Computed values

r2SCAN+rVV10 run on orthorhombic CaNiHf2O7 in Cmcm finished: calculated band gap = 1.03 eV
r2SCAN run on orthorhombic NiPtSi2 in Pmn21, H in an interstitial position (H(i)) finished: binding energy of one added H atom = -1.11 eV, volume that one added H atom takes up = 3.9 Å³, change of the cell's net moment with one H atom added = 0.00 μB
r2SCAN+rVV10 run on Si18S35 in P1 finished: magnetic moment = 0.00 μB per atom
r2SCAN run on orthorhombic Ta3S2 in Aem2 finished: density = 11.00 g/cm³, energy above competing phases = -46 meV/atom, cohesive energy = 6.84 eV/atom, states at Fermi level = 0.07 per eV per atom
r2SCAN run on tetragonal ZnSnN2 in P-4m2 finished: formation energy = -0.08 eV per atom
r2SCAN run on trigonal Ni5Sb4O15 in P-3 finished: magnetic moment = 0.00 μB per atom
r2SCAN run on triclinic RbAlAs2S5 in P1 finished: bulk modulus = 17 GPa
HSE06 run on orthorhombic CaAlCrO4 in Pnma finished: calculated band gap = 4.98 eV